Simulation summary

orthorhombic strontium cadmium hafnium oxide (SrCdHf₂O₆) (Pmc2₁, no. 26)
functional: r²SCAN
G: 84 GPa
Young's modulus of elasticity: 217 GPa